Computed values

- WPd4 in I4/m, (001) facet, 5.7 Å film: DFT (PBEsol) (remark: doubtful: this method may have relaxed the cell to another structure than the given one) WF 4.9 eV
- Fr2AlSb2 in C2/c, neutral Al vacancy defect, 30-atom cell: DFT (r2SCAN) avg. 1NN radial relaxation around the defect (+ outward, − inward) -0.658 Å, maximum change in position of a host atom 1.185 Å
- Ag3VTe4 in Pmn2_1, I-on-Te substitution (site 3 of 3), 1 in 16: DFT (r2SCAN) substitutional energy -0.5 eV
- LaCr2P2 in I4/mmm: HSE03 D(E) averaged from about 0.4 eV below to about 0.4 eV above E_F 0.493 states/eV per atom, spin polarization P close to the Fermi level -29.40 %, largest local magnetic moment (spin contribution) 2.785 μB
- Ru2CuZn9 in P4/mmm, neutral Ru on the Zn site (site 4 of 4), 48-atom cell: DFT (r2SCAN) avg. 1NN radial relaxation around the defect (+ outward, − inward) 0.003 Å, maximum change in position of a host atom 0.127 Å
- CsScMnBr6 in P312, (11-20) facet, 3.4 Å film: hybrid DFT (HSE06) calculated E_g 4.0 eV
- Pd2AgGa, thin (110)-oriented layer, about 8 Å thick, with Li for the outermost Ag: DFT (r2SCAN) (remark: doubtful) WF 4.3 eV
- MnRuNiAl in F-43m, (110) surface, 8.2 Å film: DFT (r2SCAN) D(E) averaged from about 0.2 eV below to about 0.2 eV above E_F 0.629 states/eV per atom, spin polarization P close to the Fermi level 26.34 %, largest local magnetic moment (spin contribution) 3.933 μB
- Cr2InCl6 in P-31m, (11-20) facet, 12.4 Å film: hybrid DFT (HSE06) largest local magnetic moment (spin contribution) 3.552 μB
- HfRu2Ge in Fm-3m, (110) facet, 4.4 Å film: DFT (r2SCAN) WF 4.2 eV
- Ta3B2 in P4/mbm, Zr-on-Ta substitution (12-fold site), 1 in 24: DFT (r2SCAN) (remark: doubtful: the average over energy may be far from the value at the Fermi level itself, and can even change the other way) D(E) averaged from about 0.4 eV below to about 0.4 eV above E_F 0.291 states/eV per atom
- W2CoPt in I4/mmm, (100) facet, 5.6 Å film: hybrid DFT (HSE06) WF 4.5 eV